Calculated properties

When the reaction Si-N + HBr → Si-Br + H-N of one molecule with one Si-N bond in a-SiBCN containing 8 at.% H (Si28B24N54C8H10 cell) (reaction at the bond whose TS lies lowest of those examined) is calculated with r²SCAN on r²SCAN+rVV10 geometries (remark: barely checked against measurements; the glass is a bond-switching model; this glass's gap and easiest reactions may be those of defects; probably about 0.2 eV too low, to judge by coupled cluster on molecules; the molecule may have easier ways to react; the attacked bond doesn't fully break), the transition-state energy above the molecule's lowest state beside the bond is 0.17 eV.
When the reaction Ni(tmeda)Cl2(g) + 2 Al(C2H5)3(g) → Ni(s) + 2 Al(C2H5)2Cl(g) + tmeda(g) + C2H4(g) + C2H6(g) (tmeda: tetramethylethylenediamine) is calculated with rev-vdW-DF2 (remark: this method missed its lab check, putting depositions too far uphill), the reaction free energy at 200 °C with each gas at 1 bar is -3.24 eV, the reaction free energy at 300 °C with each gas at 1 bar is -3.54 eV and the reaction free energy at 400 °C with each gas at 1 bar is -3.84 eV.